magnesium ruthenium oxide (MgRuO4) (space group P2/c), at 600 kelvin / r2SCAN meta-GGA / a-axis lattice thermal conductivity of a single 100 nm grain: 2.7 W m⁻¹ K⁻¹ / grain-interior phonon thermal conductivity parallel to b at 100 nm grain size: 2.3 W m⁻¹ K⁻¹ / lattice contribution to the thermal conductivity along c within one grain of size 100 nm: 5.4 W m⁻¹ K⁻¹
Al1 In1 O6 Te1 (space group P-31c), electrons as charge carriers / HSE06 with spin–orbit coupling / absolute Seebeck coefficient S(T = 600 K) at doping level N = 1e+18 cm⁻³: -432 μV K⁻¹ / absolute Seebeck coefficient S(T = 600 K) at doping level N = 1e+19 cm⁻³: -239 μV K⁻¹ / absolute Seebeck coefficient S(T = 600 K) at doping level N = 1e+20 cm⁻³: -84 μV K⁻¹